First-principles data

Crystal & Space group & Case & Functional & Remark & Result \\
\hline
SiN(C(CH3)(NCH3))(CH3)* → Me-amd* + Si* on Ru(10-15) & - & Me-amd: N,N'-dimethylacetamidinate & harmonic transition-state theory on r²SCAN+rVV10//rev-vdW-DF2 & the same calculation in rev-vdW-DF2 missed its lab check on barriers & log10 of the forward rate coefficient in s⁻¹ at 200 °C 7.3; log10 of the forward rate coefficient in s⁻¹ at 300 °C 8.2; log10 of the forward rate coefficient in s⁻¹ at 400 °C 8.9; log10 of the reverse reaction rate per site in s⁻¹ at unit coverages and 300 °C 3.1 \\
gaseous FeI2(CO) & - & name: carbonyldiiodoiron & CCSD(T)//ωB97X-D3(BJ) & not checked against measurements & vertical IE 8.74 eV; adiabatic ionization energy (rearranged cation) 8.96 eV; electron affinity (adiabatic) 2.85 eV \\
fcc Ag Σ13(431)[-111] STGB & - & - & RPBE & the same calculation in r2SCAN missed its lab check & grain-boundary energy, γ_GB 0.428 J/m^2 \\
gaseous CoF(CO) & - & name: carbonylfluorocobalt & ωB97X-D3(BJ) & - & zero-point vibrational energy (ZPVE) 0.268 eV; smallest harmonic wavenumber 91 cm⁻¹; highest harmonic frequency ω_max 2185 cm⁻¹ \\
anatase TiO2 with 2 Lu for Ti and 1 O vacancy in 12 formula units & - & lowest arrangement found, stress-free, space group P1, the ideal anatase cell's axes a ≤ b, single domain at 0 K and fixed strain & DFT (LDA) & the same calculation in r2SCAN+rVV10 missed its lab check & min. principal dielectric constant (static) 20.6; second-largest principal static dielectric constant 36.5; largest principal static dielectric constant 43.0 \\
Si(001)-2×1 surface with a single subsurface Sn atom beneath the reactive site, otherwise clean & - & reaction H* + H* → H2(g) (recombinative desorption) at the two atoms of one dimer (Si-H and Si-H), 2.36 nm² surface cell & transition-state theory on r²SCAN+rVV10 & this method missed its lab check on barriers & log10 of the rate constant in s⁻¹ at 400 °C -4.6; log10 of the rate constant in s⁻¹ at 600 °C -0.4; log10 of the rate constant in s⁻¹ at 800 °C 2.2; log10 of the rate constant in s⁻¹ at 1000 °C 4.0 \\
t-phase Hf0.5Zr0.5O2 (P42/nmc) with 9.38% Sr (cation-site basis) and 4.69% compensating O vacancies (O-site basis) & - & zero stress, one Zr15Hf14Sr3O61 special quasirandom structure (SQS) & DFT (LDA) & the same calculation in r2SCAN+rVV10 missed its lab check; the tetragonal cell is distorted, and is tetragonal only on average; the cell is held, and may deform if free; nearer to cubic than to tetragonal & orientationally averaged static dielectric constant, clamped cell 29.7; lowest principal low-frequency permittivity at constant strain, electronic plus ionic 25.6; ε_2^S (static, ε_1^S ≤ ε_2^S ≤ ε_3^S, principal values) 28.6; ε_max^S (static, largest principal value) 35.0 \\
CH3C(C)CH adsorbed on Rh(111) & - & - & rev-vdW-DF2 & - & shortest C–Rh bond length between adsorbate and surface 1.94 angstrom; length of the longest C-C bond within the adsorbed species 1.50 angstrom; length of the C–H bond in the adsorbed state 1.10 angstrom \\
Mn at the Σ13 (510)[001] symmetric tilt grain boundary in fcc Cu & - & one solute atom per 0.98 nm² & DFT-PBEsol & the same calculation in r2SCAN missed its lab check & E_seg,min (from a bulk Cu substitutional site, negative if bound) -0.41 eV \\
amorphous In-Ga-Zn oxide (In:Ga:Zn = 3:1:1) & - & In atom (bonded to 5 O; 2.69 Å from the defect) at interstitial H (charge -1; as a hydroxyl; nearest metals Ga at 2.5 Å, In at 2.7 Å, In at 3.0 Å, In at 3.0 Å and In at 3.3 Å) & DFT (r2SCAN) & such values missed their lab check, which had only other elements; a learned potential made the glass; it may ionize in a larger cell; metals trap two of the electrons, and in HSE06 such forms are almost never as stable as charge +1; includes a lasting rearrangement of the glass & ¹¹⁵In quadrupolar coupling constant C_Q -242 MHz; η_Q 0.28 \\
CH3CH2CH2* → CH3CHCH2* + H* on Ni(111) & - & - & r²SCAN+rVV10//rev-vdW-DF2 & not checked against measurements & reaction energy at infinite separation of the adsorbed species -0.42 eV \\
BBr3 on α-cristobalite SiO2(101) with 4.9 single silanols per nm² & - & intact molecule, surface coverage 0.61 nm^-2 & r²SCAN+rVV10 & - & E_def,surf 0.48 eV; ΔE_def of the adsorbate 1.02 eV; interaction energy of adsorbate and substrate frozen in their adsorbed geometries -2.30 eV; nonlocal dispersion contribution to the adsorption energy -0.30 eV; ΔZPE_ads 0.02 eV; highest harmonic wavenumber of the adsorbate 808 cm⁻¹ \\
fluorinated rutile TiO2(110) surface (5.2 terminal F/nm², 5.2 bridging F/nm²) & - & - & HSE06 ΔSCF on r²SCAN+rVV10 geometries & its lab check passed, but had no case like this; one of several forms of this termination; the surface is metastable, as it has a lower form; its calibration, in a metal, may not carry over & bulk-like Ti 2p3/2 binding energy at about 5 Å depth (vacuum-level reference, calibrated using one measured line) 465.50 eV \\
gaseous ZrCl3(acac) & - & name: (acetylacetonato)trichlorozirconium & ωB97M-V//ωB97X-D3(BJ) & not checked against measurements & vertical IE 9.72 eV; adiabatic ionisation potential (AIP) 9.10 eV; vertical first electron affinity 1.12 eV; electron affinity (adiabatic) 1.69 eV; VDE of the anion 2.18 eV \\
monoclinic HfO2 & P21/c & C on O's site next to a vacancy of O, in its lowest form at each charge & DD-r²SCAN & the supercell may bias an open shell's anisotropy; not checked against measurements & lowest principal elastic dipole moment at charge -1 and E_F = E_v (positive sign: defect expands the lattice) 3.7 eV; elastic dipole P_mid (intermediate eigenvalue, positive for outward expansion of the crystal), charge -1, E_F = VBM 5.9 eV; P_1 in the -1 charge state for E_F = E_v (elastic dipole principal values ordered P_1 ≥ P_2 ≥ P_3, positive for dilatation of the crystal) 11.1 eV \\
gas-phase dissociation Sn(OMe) → Sn + OCH3 & - & - & r²SCAN-D4//ωB97X-D3(BJ) & not checked against measurements; an atom's spin-orbit lowering may be too small & bond cleavage energy at 0 K 3.05 eV \\